r²SCAN run on ZnTi3C (C2/m, No. 12) finished: plasma frequency = 2.05 eV, rms Fermi velocity = 2.10 ×10⁵ m/s, resistivity times mean free path = 26.5 ×10⁻¹⁶ Ω m², lowest plasma frequency = 1.73 eV, highest plasma frequency = 2.21 eV, resistivity times mean free path along best axis = 23.4 ×10⁻¹⁶ Ω m²
r²SCAN run on PtFe2Sc8 (C2/m, No. 12) finished: plasma frequency = 1.59 eV, rms Fermi velocity = 1.59 ×10⁵ m/s, resistivity times mean free path = 33.2 ×10⁻¹⁶ Ω m², lowest plasma frequency = 1.04 eV, highest plasma frequency = 1.99 eV, resistivity times mean free path along best axis = 21.6 ×10⁻¹⁶ Ω m²
r²SCAN run on ordered CuSe1.5S0.5 (Pm, No. 6) finished: plasma frequency = 4.62 eV, rms Fermi velocity = 5.81 ×10⁵ m/s, resistivity times mean free path = 13.8 ×10⁻¹⁶ Ω m², lowest plasma frequency = 4.01 eV, highest plasma frequency = 5.12 eV, resistivity times mean free path along best axis = 11.5 ×10⁻¹⁶ Ω m²
r²SCAN run on ordered Hf0.8Ti0.2Rh (P4/mmm, No. 123) finished: plasma frequency = 5.33 eV, rms Fermi velocity = 4.58 ×10⁵ m/s, resistivity times mean free path = 8.37 ×10⁻¹⁶ Ω m², lowest plasma frequency = 3.70 eV, highest plasma frequency = 5.98 eV, resistivity times mean free path along best axis = 6.67 ×10⁻¹⁶ Ω m²
r²SCAN run on Pd3InSn2 (Cmcm) finished: plasma frequency = 6.42 eV, rms Fermi velocity = 8.43 ×10⁵ m/s, resistivity times mean free path = 11.2 ×10⁻¹⁶ Ω m², lowest plasma frequency = 5.38 eV, highest plasma frequency = 6.99 eV, resistivity times mean free path along best axis = 9.66 ×10⁻¹⁶ Ω m²
r²SCAN run on GaNi4Mg3 (I4/mmm, No. 139) finished: plasma frequency = 5.76 eV, rms Fermi velocity = 6.09 ×10⁵ m/s, resistivity times mean free path = 10.8 ×10⁻¹⁶ Ω m², lowest plasma frequency = 5.73 eV, highest plasma frequency = 5.78 eV, resistivity times mean free path along best axis = 10.8 ×10⁻¹⁶ Ω m²
r²SCAN run on Co7Y3B2 (R-3m, No. 166) finished: plasma frequency = 1.57 eV, rms Fermi velocity = 2.08 ×10⁵ m/s, resistivity times mean free path = 45.0 ×10⁻¹⁶ Ω m², lowest plasma frequency = 1.43 eV, highest plasma frequency = 1.82 eV, resistivity times mean free path along best axis = 35.9 ×10⁻¹⁶ Ω m²
r²SCAN run on CuNi12Sb3 (P4/mmm, No. 123) finished: plasma frequency = 2.24 eV, rms Fermi velocity = 2.59 ×10⁵ m/s, resistivity times mean free path = 27.9 ×10⁻¹⁶ Ω m², lowest plasma frequency = 1.77 eV, highest plasma frequency = 2.44 eV, resistivity times mean free path along best axis = 22.8 ×10⁻¹⁶ Ω m²
r²SCAN run on GaRuY2 (P4/mmm, No. 123) finished: plasma frequency = 4.84 eV, rms Fermi velocity = 6.48 ×10⁵ m/s, resistivity times mean free path = 14.1 ×10⁻¹⁶ Ω m², lowest plasma frequency = 4.69 eV, highest plasma frequency = 5.13 eV, resistivity times mean free path along best axis = 13.3 ×10⁻¹⁶ Ω m²
r2SCAN+U run on RhNiLa2O6 (C2/m, No. 12) finished: plasma frequency = 0.24 eV, rms Fermi velocity = 0.75 ×10⁵ m/s, resistivity times mean free path = 708 ×10⁻¹⁶ Ω m², lowest plasma frequency = 0.16 eV, highest plasma frequency = 0.31 eV, resistivity times mean free path along best axis = 444 ×10⁻¹⁶ Ω m²
r²SCAN run on Zn3Au3Zr2 (R3m, No. 160) finished: plasma frequency = 3.88 eV, rms Fermi velocity = 6.90 ×10⁵ m/s, resistivity times mean free path = 23.4 ×10⁻¹⁶ Ω m², lowest plasma frequency = 3.73 eV, highest plasma frequency = 3.96 eV, resistivity times mean free path along best axis = 22.5 ×10⁻¹⁶ Ω m²
r²SCAN run on Ni2Sc3Si4 (C2/m, No. 12) finished: plasma frequency = 2.98 eV, rms Fermi velocity = 3.73 ×10⁵ m/s, resistivity times mean free path = 21.8 ×10⁻¹⁶ Ω m², lowest plasma frequency = 2.08 eV, highest plasma frequency = 3.40 eV, resistivity times mean free path along best axis = 16.9 ×10⁻¹⁶ Ω m²
r²SCAN run on Zn3Pd2Hf (P6/mmm, No. 191) finished: plasma frequency = 5.13 eV, rms Fermi velocity = 5.23 ×10⁵ m/s, resistivity times mean free path = 11.0 ×10⁻¹⁶ Ω m², lowest plasma frequency = 4.56 eV, highest plasma frequency = 6.12 eV, resistivity times mean free path along best axis = 8.57 ×10⁻¹⁶ Ω m²
r²SCAN run on PbPdCa (P-62m, No. 189) finished: plasma frequency = 3.68 eV, rms Fermi velocity = 5.10 ×10⁵ m/s, resistivity times mean free path = 21.0 ×10⁻¹⁶ Ω m², lowest plasma frequency = 3.36 eV, highest plasma frequency = 4.25 eV, resistivity times mean free path along best axis = 17.9 ×10⁻¹⁶ Ω m²
r²SCAN run on Sn3Sc5As (P63/mcm, No. 193) finished: plasma frequency = 1.46 eV, rms Fermi velocity = 2.34 ×10⁵ m/s, resistivity times mean free path = 58.2 ×10⁻¹⁶ Ω m², lowest plasma frequency = 1.46 eV, highest plasma frequency = 1.47 eV, resistivity times mean free path along best axis = 51.1 ×10⁻¹⁶ Ω m²
r²SCAN run on CoNi2S3 (P3m1, No. 156) finished: plasma frequency = 3.79 eV, rms Fermi velocity = 4.38 ×10⁵ m/s, resistivity times mean free path = 15.7 ×10⁻¹⁶ Ω m², lowest plasma frequency = 0.32 eV, highest plasma frequency = 4.64 eV, resistivity times mean free path along best axis = 10.5 ×10⁻¹⁶ Ω m²